formula; space group; functional; remark; enthalpy of mixing ΔH_mix with respect to pure Fm-3m iridium and Fm-3m cobalt [meV/atom]
CoIr; P4/mmm; PET-OMat-S (machine-learned potential); doubtful: the cell and its end members may not have kept one structure; 24.80